NH-terminated TiN(111) (1 ML of NH on the sites of the next N layer), W atom (in F5W; bonded to 5 F, and to N of the surface) of the adsorbed product of the step N-H* + WF6 → N-WF5* + HF, coverage 1.08 × 10¹⁴ cm⁻²; PBEsol ΔSCF on r²SCAN+rVV10 geometries (remark: not checked against measurements; an idealized termination; the product may have lower forms; less sure for a transition metal in a compound); core-level W 4f7/2 binding-energy shift (relative to W bonded to 6 F in gaseous WF6, after adding the adsorbate-free surface's work function) -8.42 eV